Calculated properties

Calculations on a Zn-on-Cu substitution (ZnCu) in CuGaHfS4 [P4122] with a hydrogen-like model (on r²SCAN's band mass) (remark: a hydrogen-like estimate) yield a dopant donor level below the conduction-band bottom of 0.01 eV and a defect's deepest level, from the nearer band edge of 0.01 eV.

Calculations on Cl on S's site in Ag4TiSnS6 [P3] with a hydrogen-like model (on r²SCAN+rVV10's band mass) (remark: a hydrogen-like estimate) yield a dopant donor level below the conduction-band bottom of 0.01 eV and a defect's deepest level, from the nearer band edge of 0.01 eV.

Calculations on a F-on-O substitution (FO) in Fr2PbO2 [P-1] with r²SCAN, against HSE06's band edges yield a dopant donor level below the conduction-band bottom of 0.98 eV and a defect's deepest level, from the nearer band edge of 0.98 eV.

Calculations on Cl on S's site in SnSeS [P3m1] with r²SCAN+rVV10, against HSE06's band edges yield a dopant donor level below the conduction-band bottom of 0.07 eV and a defect's deepest level, from the nearer band edge of 0.07 eV.

Calculations on a F-on-O substitution (FO) in cubic tetraarsenic hexoxide with r²SCAN+rVV10, against HSE06's band edges yield a dopant donor level below the conduction-band bottom of 2.31 eV, a defect's acceptor level, above the valence-band top of 3.09 eV and a defect's deepest level, from the nearer band edge of 2.31 eV.

Calculations on an O-on-N substitution (ON) in NaCa2NTe [Imma] with a hydrogen-like model (on r²SCAN's band mass) (remark: a hydrogen-like estimate) yield a dopant donor level below the conduction-band bottom of 0.02 eV and a defect's deepest level, from the nearer band edge of 0.02 eV.